Computed values

zinc-blende AlAs [F-43m], interstitial W; hybrid DFT (HSE06) (remark: a lower state may be missing; this method missed its lab check); lowest stable charge state 0.00 e
monoclinic HfO2 [P21/c], F replacing O, 4e site, 3 Hf + 1 O neighbors, mean distance 2.19 Å; hybrid DFT (HSE06) (remark: a charge may not be stable; this method missed its lab check); lowest stable charge state -1 e
HfZrO4 [P-1], W replacing Hf, ordered alloy; hybrid DFT (HSE06) (remark: a charge may not be stable; the carriers may be the host's own); lowest stable charge state -2 e
cubic Y2O3 [Ia-3], Ta on Y's site, on the 24d site with 6 O neighbours at a mean 2.28 Å; r2SCAN with HSE06 band edges (remark: the carriers may be the host's own; a charge may not be stable; a further charge may be stable); lowest stable charge state -1 e
tetragonal BaTiO3 [P4mm], As replacing Ba; hybrid DFT (HSE06) (remark: the perfect host is probably unstable at 0 K; a further charge may be stable); lowest stable charge state 0.00 e
MgO [Fm-3m], interstitial Co; hybrid DFT (HSE06) (remark: a lower state may be missing; a charge may not be stable; this method missed its lab check); lowest stable charge state -1 e
4H-SiC [P63mc], Ga on C's site, on the 2b site with 4 Si neighbours at a mean 1.88 Å; r2SCAN with HSE06 band edges (remark: this method missed its lab check); lowest stable charge state -1 e
CaF2 [Fm-3m], Cl replacing F; hybrid DFT (HSE06) (remark: a further charge may be stable); lowest stable charge state 0.00 e
YAl3N4 [Cm], F interstitial defect, ordered alloy; DD-RSH-CAM (remark: a lower state may be missing; a further charge may be stable; this method missed its lab check); lowest stable charge state -1 e
2H-WSe2 [P63/mmc], Cu replacing W; r2SCAN+rVV10 with HSE06 band edges (remark: this method missed its lab check); lowest stable charge state -2 e
alpha-AlF3, Cr interstitial defect; hybrid DFT (HSE06) (remark: a lower state may be missing; a charge may not be stable; the guest may have taken a host atom's site; this method missed its lab check); lowest stable charge state -2 e
cuprite Cu2O, Zn replacing Cu; hybrid DFT (HSE06) (remark: a charge may not be stable; this method missed its lab check); lowest stable charge state -1 e
ScAl7N8 [Cm], C replacing N, chemically ordered alloy, 4b position with a first shell of 3 Al and 1 Sc at a mean radius of 1.91 Å; r2SCAN with HSE06 band edges (remark: a further charge may be stable; this method missed its lab check); lowest stable charge state -1 e
monoclinic ZrO2 [P21/c], N replacing O, 4e site, 3 Zr + 1 O neighbors, mean distance 2.21 Å; r2SCAN with HSE06 band edges (remark: a further charge may be stable; this method missed its lab check); lowest stable charge state -1 e
A-type La2O3, Zr replacing La; r2SCAN with HSE06 band edges (remark: a charge may not be stable; a further charge may be stable; this method missed its lab check); lowest stable charge state -1 e
B-Ta2O5, Fe interstitial defect; hybrid DFT (HSE06) (remark: a lower state may be missing; a further charge may be stable; this method missed its lab check); lowest stable charge state 0.00 e
alpha-Al2O3 [R-3c], Bi on Al's site; DD-RSH-CAM (remark: a charge may not be stable); lowest stable charge state -4 e
ferroelectric LiNbO3 [R3c], interstitial Mo; DD-RSH-CAM (remark: a lower state may be missing; a further charge may be stable; this method missed its lab check); lowest stable charge state 0.00 e
MgAl2O4 spinel [Fd-3m], N on O's site; r2SCAN with HSE06 band edges (remark: this method missed its lab check); lowest stable charge state -1 e
molybdenite (MoS2) [P63/mmc], Si replacing S; hybrid DFT (HSE06) (remark: a charge may not be stable); lowest stable charge state -2 e
HfSiO4 [I41/amd], Ga on Si's site; r2SCAN with HSE06 band edges (remark: a charge may not be stable; the carriers may be the host's own; a further charge may be stable; this method missed its lab check); lowest stable charge state -3 e
GaAl7N8 [Cm], Ta replacing Al, ordered alloy, Wyckoff position 4b, coordinated by 4 N at an average distance of 1.89 Å; DD-RSH-CAM (remark: a charge may not be stable); lowest stable charge state -2 e
tetragonal PbTiO3 [P4mm], Cr on Ti's site; r2SCAN with HSE06 band edges (remark: a further charge may be stable; this method missed its lab check); lowest stable charge state -1 e
InAs, Bi replacing In; r2SCAN+rVV10 with HSE06 band edges (remark: a further charge may be stable; this method missed its lab check); lowest stable charge state 0.00 e